Computed values

Sb<sub>10</sub>Sr<sub>11</sub> [I4/mmm]
functional: r²SCAN+rVV10
plasma energy ħω_p: 1.29 eV
root-mean-square Fermi velocity: 2.80 ×10⁵ m/s
bulk resistivity × electron mean free path: 100 ×10⁻¹⁶ Ω m²
smallest principal plasma frequency: 1.26 eV
Drude plasma energy (maximum over directions): 1.35 eV
product of bulk resistivity and mean free path (ρ<sub>0λ</sub>) along the optimal axis: 93.8 ×10⁻¹⁶ Ω m²

C<sub>3</sub>NTi<sub>8</sub> [P6<sub>3</sub>mc]
functional: r2SCAN meta-GGA
plasma energy ħω_p: 1.76 eV
root-mean-square Fermi velocity: 1.52 ×10⁵ m/s
bulk resistivity × electron mean free path: 27.3 ×10⁻¹⁶ Ω m²
smallest principal plasma frequency: 1.63 eV
Drude plasma energy (maximum over directions): 1.83 eV
product of bulk resistivity and mean free path (ρ<sub>0λ</sub>) along the optimal axis: 26.6 ×10⁻¹⁶ Ω m²